Calculated properties

A V$_\text{Hf}^{0}$ center in MgHfNi$_4$ [F$\bar{4}$3m] (24-atom supercell) was studied in PBEsol, where its electronic DOS in a window of about ±0.4 eV centered on the Fermi energy equals 0.891 states/eV per atom.
Hf$_3$Ni$_4$As$_4$ [P1] was studied in PBEsol, where its electronic DOS in a window of about ±0.4 eV centered on the Fermi energy equals 0.359 states/eV per atom.
Within optB86b-vdW, an Au$_\text{La}^{0}$ center in CaLaAuSn [F$\bar{4}$3m] (32-atom host supercell, chemical potentials taken from the elemental phases) (remark: doubtful: it includes the strain energy of another functional's geometry) is found to have a formation enthalpy of 2.07 eV.
ordered Ba$_{0.5}$Ca$_{0.5}$Au [Fm$\bar{3}$m] was studied in r²SCAN, where its theoretical band gap equals 0.00 eV.
Within r²SCAN, a sheet of Zr2TaSe6 [C2/m] (2 layers) is found to have a WF of 5.07 eV.
A V$_\text{Zn}^{0}$ center (site 3 of 3) in ordered LaZn$_2$Sn$_{0.5}$Ge$_{1.5}$ [P$\bar{4}$m2] (30-atom supercell) was studied in optPBE-vdW, where its electronic DOS in a window of about ±0.4 eV centered on the Fermi energy equals 0.326 states/eV per atom.
ordered Sr$_{0.75}$Ca$_{0.25}$S [P4/mmm] was studied in vdW-DF2, where its theoretical direct band gap equals 2.512 eV.
Within PBEsol, CaPd2Sb [Pnma] is found to have a Debye temperature from elastic wave velocities of 237.3 K.
Fe$_2$Ni$_7$(0001) [P$\bar{3}$1m] (18.1-Å-thick slab) was studied in r²SCAN, where its net magnetic moment μ equals 1.22 Bohr magnetons per atom.
Within PBEsol, a (101)-oriented film of RuIrCu (around 10 Å in thickness) is found to have a cell length a of 2.683 angstrom, a lattice parameter b of 11.16 angstrom, a mean nearest-neighbour distance of 2.541 angstrom and a geometric thickness (center to center of the outermost atoms) of 9.242 angstrom.
IrPTe(010) [Pca2$_1$] (6.1-Å-thick slab) was studied in r²SCAN, where its ionization energy equals 5.26 eV.
Within r²SCAN, Cs$_2$AgCuO$_4$(010) [Amm2] (7.8-Å-thick slab) is found to have an ionization energy of 3.87 eV.
Cu$_2$HgGeSe$_2$Te$_2$(110) [Fmm2] (14.9-Å-thick slab) was studied in vdW-DF3-opt2 (remark: doubtful: it includes the strain energy of another functional's geometry), where its surface formation energy equals 0.47 J m-2.
Within r²SCAN, a Ge$_\text{In}$ center (site 2 of 3) in In$_3$GaAl$_2$As$_6$ [Cm] (site fraction 1/9) is found to have a substitutional energy of 1.53 eV.
A Pt$_\text{Sn}$ center in cubic perovskite barium stannate (site fraction 1/7) was studied in PBEsol, where its theoretical max. energy gap near E$_F$ equals 0.724 eV and its theoretical electronic gap between occupied and empty levels equals 0.724 eV. Experiment gives BaSnO3 (cubic perovskite, Pm-3m) a band gap of 2.99 eV (single crystal, 298 K, indirect, melt-grown, undoped, optical absorption).
Y$_6$Cu$_2$ZnAg$_3$ [I4mm] was studied in PET-OMAD-S (machine-learned potential), where its average volume per atom equals 21.8 Å³/atom.
Sr$_2$LaRh$_4$Sb$_3$ [P$\bar{4}$m2] was studied in OFR2, where its electronic DOS in a window of about ±0.4 eV centered on the Fermi energy equals 0.658 states/eV per atom.
Within r²SCAN+rVV10, HfSTe [P2/m] is found to have an average volume per atom of 26.7 Å³/atom.
Within r²SCAN, LiRaAgAs$_2$(100) [I$\bar{4}$m2] (6.9-Å-thick slab) is found to have an electronic DOS in a window of about ±0.2 eV centered on the Fermi energy of 0.240 states/eV per atom.
TiRh$_2$Al$_3$(110) [P4/mmm] (4.2-Å-thick slab) was studied in PET-OMAD-S (machine-learned potential), where its surface formation energy equals 1.90 J m-2.
RhZn$_2$Ga(0001) [P6$_3$/mmc] (11.9-Å-thick slab) was studied in TM (remark: doubtful: it includes the strain energy of another functional's geometry), where its surface formation energy equals 1.45 J m-2.
TiVSn(001) [I4/mmm] (7.1-Å-thick slab) was studied in LDA, where its WF equals 4.18 eV.
The (10-11) surface of Ta5Nb2Co6 [R-3m] (4.2 Å film) was studied in r²SCAN+rVV10 (remark: doubtful: it includes the strain energy of another functional's geometry), where its surface formation energy equals 3.26 J m-2.
Within BEEF-vdW, Mg$_2$Sc$_3$Pd$_4$(0001) [P$\bar{3}$m1] (8.7-Å-thick slab) (remark: doubtful: it includes the strain energy of another functional's geometry) is found to have a surface formation energy of 1.00 J m-2.
Within TM, a neutral Mo vacancy in SrMoF6 [Fm-3m] (32-atom cell, from the pure elements) (remark: doubtful: it includes the strain energy of another functional's geometry) is found to have a formation enthalpy of 13.69 eV.
Within HSE06, a (010) slab of Al$_2$O$_3$ (aluminum oxide) [P2$_1$/c] (12.0-Å-thick slab) is found to have a theoretical direct band gap of 5.053 eV. Measurements on bulk Al2O3 (corundum, R-3c) find a band gap of 9.1 eV (300 K, normal-incidence specular reflectance).
Sc$_2$Cu$_2$Zn$_3$(100) [C2/m] (12.5-Å-thick slab) was studied in vdW-DF3-opt1 (remark: doubtful: it includes the strain energy of another functional's geometry), where its surface formation energy equals 1.57 J m-2.
Within MACE-MPA-0 (machine-learned potential), a V$_\text{Ir}^{0}$ center in IrRh$_7$ [Fm$\bar{3}$m] (rhodium-rich, 32 atoms/cell) is found to have a formation enthalpy of 1.78 eV.
A V$_\text{Sb}^{0}$ center (site 3 of 3) in In$_5$GaSb$_6$ [P1] (36-atom host supercell, chemical potentials taken from the elemental phases) was studied in vdW-DF3-opt1 (remark: doubtful: it includes the strain energy of another functional's geometry), where its formation enthalpy equals 2.15 eV.
Within r²SCAN, a V$_\text{Pd}^{0}$ center (14-fold site) in Ti$_3$Pd$_4$ [R$\bar{3}$] (28-atom supercell) is found to have an average displacement of first-nearest-neighbor atoms away from the defect site of -0.114 angstrom and a largest displacement of a host atom of 1.185 angstrom.
Within MACE-MPA-0 (machine-learned potential), Cu$_3$Ni$_3$Sn$_2$ [Pm] is found to have a formation energy of -0.09 eV atom⁻¹.
The (100) surface of Mg4MnSTe4 [I-4] (9.8 Å film) was studied in r²SCAN, where its electron affinity equals 3.84 eV.